polar orthorhombic (Pca21) Hf0.5Zr0.5O2 with Ca on 3.12% of the cation sites and W on 3.12% of the cation sites (stress-free, one quasi-random Hf15Zr15CaWO64 cell, uniform polarization reversal with oxygen crossing the cation planes, through Pbcm) was studied in HSE06 on r2SCAN+rVV10 geometries (remark: not checked against measurements), where its polarization switching barrier equals 177.2 meV per formula unit. Within PBEsol, wurtzite BeO with Mg on 4.17% of the cation sites (stress-free, one quasi-random Be46Mg2O48 cell, uniform polarization reversal through the layered hexagonal structure) (remark: not checked against measurements) is found to have a polarization switching barrier of 288.7 meV per formula unit and an E_reversed − E_initial (dopants fixed in place) of 0.0 meV per formula unit. Within HSE06 on r2SCAN+rVV10 geometries, polar orthorhombic (Pca21) ZrO2 with uncompensated vacancies on 1.56% of the O sites ((001) film at 0% biaxial strain, Zr32O63 cell, lowest unconstrained path found for polarization reversal in 32 formula units) (remark: not checked against measurements; a path that begins at a vacancy wasn't tried) is found to have a polarization switching barrier of 38.1 meV per formula unit. Within r²SCAN, wurtzite BeO with Zn on 16.7% of the cation sites (stress-free, one quasi-random Be40Zn8O48 cell, lowest unconstrained path found for polarization reversal in 48 formula units) (remark: not checked against measurements) is found to have a polarization switching barrier of 55.9 meV per formula unit. Within HSE06 on r2SCAN+rVV10 geometries, the polar Pca2₁ phase of ZrO2 with 6.25 cat.% La and compensating vacancies on 1.56% of O sites ((111) epitaxial film, +2% biaxial strain, alloy modeled by one Zr30La2O63 SQS, polarization reversal of 32 formula units along the lowest path found without constraints) (remark: not checked against measurements) is found to have a polarization switching barrier of 38.6 meV per formula unit. Within r2SCAN+rVV10, the polar Pca2₁ phase of Hf0.5Zr0.5O2 with 12.5 cat.% La and compensating vacancies on 3.12% of O sites ((111) epitaxial film, +2% biaxial strain, alloy modeled by one Hf14Zr14La4O62 SQS, polarization reversal of 32 formula units along the lowest path found without constraints) (remark: not checked against measurements; the polar phase is strongly distorted; the saddle is unconfirmed) is found to have a polarization switching barrier of 68.9 meV per formula unit. Within LDA, the polar Pca2₁ phase of Hf0.5Zr0.5O2 with 18.8 cat.% Cr and compensating vacancies on 4.69% of O sites (zero pressure, single Hf13Zr13Cr6O61 SQS realization, uniform (no nucleation or domain walls) switching via Pbcm with through-plane O displacement past the cations) (remark: not checked against measurements; an electronic state is unsure) is found to have a polarization switching barrier of 185.4 meV per formula unit and an E_reversed − E_initial (dopants fixed in place) of 20.3 meV per formula unit. the polar Pca2₁ phase of Hf0.5Zr0.5O2 with 12.5 cat.% Sc and compensating vacancies on 3.12% of O sites (Hf14Zr14Sc4O62 SQS (one configuration), (111) film strained biaxially by +2%, collective polarization reversal, anions crossing the cation planes, Pbcm-mediated) was studied in r²SCAN (remark: not checked against measurements; the polar phase is strongly distorted), where its polarization switching barrier equals 152.5 meV per formula unit, its E_reversed − E_initial (dopants fixed in place) equals -5.1 meV per formula unit and its spontaneous polarization P_s (half the switched charge along c) equals 81.1 μC/cm2. the polar Pca2₁ phase of Hf0.75Zr0.25O2 with 3.12 cat.% Mg and compensating vacancies on 1.56% of O sites (unstressed, one Hf23Zr8MgO63 SQS, uniform polarization inversion, polar → tetragonal → reversed polar) was studied in PBEsol (remark: not checked against measurements), where its polarization switching barrier equals 54.0 meV per formula unit, its E_reversed − E_initial (dopants fixed in place) equals 8.3 meV per formula unit and its spontaneous polarization P_s (half the switched charge along c) equals 50.6 μC/cm2. polar orthorhombic (Pca21) ZrO2 with Sn on 6.25% of the cation sites ((111) film at -2% biaxial strain, one quasi-random Zr30Sn2O64 cell, uniform polarization reversal with oxygen crossing the cation planes, through Pbcm) was studied in r2SCAN+rVV10 (remark: not checked against measurements), where its polarization switching barrier equals 111.0 meV per formula unit, its E_reversed − E_initial (dopants fixed in place) equals -4.0 meV per formula unit, its spontaneous polarization P_s (half the switched charge along c) equals 65.7 μC/cm2 and its out-of-plane P_s equals 39.2 μC/cm2. Within PBEsol, Hf0.5Zr0.5O2:Ce (Pca2₁, Ce on 12.5% of cation sites) (Hf14Zr14Ce4O64 SQS (one configuration), (111) film strained biaxially by -2%, collective polarization reversal, anions crossing the cation planes, Pbcm-mediated) (remark: not checked against measurements) is found to have a polarization switching barrier of 138.7 meV per formula unit, an E_reversed − E_initial (dopants fixed in place) of 8.2 meV per formula unit and a spontaneous polarization P_s (half the switched charge along c) of 70.2 μC/cm2. Within LDA, Be and Ge co-doped wurtzite AlN (4.17% and 4.17% of cation sites, respectively) (zero stress, single Al44Be2Ge2N48 SQS, homogeneous polarization switching via the nonpolar h-BN-like phase) (remark: not checked against measurements) is found to have a polarization switching barrier of 213.4 meV per formula unit, an E_reversed − E_initial (dopants fixed in place) of 0.3 meV per formula unit and a spontaneous polarization P_s (half the switched charge along c) of 137.3 μC/cm2. Within HSE06 on r2SCAN+rVV10 geometries, Zn and Ti co-doped wurtzite AlN (16.7% and 16.7% of cation sites, respectively) ((0001) film with ε_xx = ε_yy = +1% in the film plane, one Al32Zn8Ti8N48 SQS supercell, all dipoles reversed together via the layered hexagonal structure) (remark: not checked against measurements) is found to have a polarization switching barrier of 265.8 meV per formula unit. Within r2SCAN+rVV10, polar orthorhombic (Pca21) Hf0.5Zr0.5O2 with Y on 6.25% of the cation sites and Ta on 6.25% of the cation sites (Hf14Zr14Y2Ta2O64 SQS (one configuration), (001) film strained biaxially by -2%, collective polarization reversal, anions crossing the cation planes, Pbcm-mediated) (remark: not checked against measurements) is found to have a polarization switching barrier of 126.9 meV per formula unit, an E_reversed − E_initial (dopants fixed in place) of -0.1 meV per formula unit and a spontaneous polarization P_s (half the switched charge along c) of 66.1 μC/cm2. Ca and Si co-doped wurtzite AlN (16.7% and 16.7% of cation sites, respectively) ((0001) epitaxial film, 0% biaxial strain, alloy modeled by one Al32Ca8Si8N48 SQS, polarization reversal of 48 formula units along the lowest path found without constraints) was studied in LDA (remark: not checked against measurements), where its polarization switching barrier equals 65.0 meV per formula unit. Within HSE06 on r2SCAN+rVV10 geometries, wurtzite Al0.67Sc0.33N with As on 8.33% of the anion sites (stress-free, one quasi-random Al32Sc16N44As4 cell, lowest unconstrained path found for polarization reversal in 48 formula units) (remark: not checked against measurements) is found to have a polarization switching barrier of 53.0 meV per formula unit.